DFT results

| Formula | Symmetry | Functional | Result |
|---|---|---|---|
| MoRbH2Cl8 | P-1, No. 2 | r²SCAN+U+rVV10 | net magnetic moment 0.08 μB/atom |
| Ni4As3SeS4 | R3, No. 146 | r2SCAN | electrons per atom (filled shells, Ni 3d) 8.7; band centre from the Fermi level (filled shells, Ni 3d) -2.69 eV; electrons per atom (filled shells, As 4s) 1.8; band centre from the Fermi level (filled shells, As 4s) -11.16 eV; electrons per atom (filled shells, As 4p) 3.3; band centre from the Fermi level (filled shells, As 4p) -4.12 eV |
| UCa2K3Te6 | C2/m, No. 12 | r²SCAN+rVV10 | sizes of spin moments (with spin-orbit coupling, U) 1.52 μB |
| NpPtPH | P3m1 | r2SCAN | site moments (Np) 3.33 μB; site moments (P) -0.05 μB |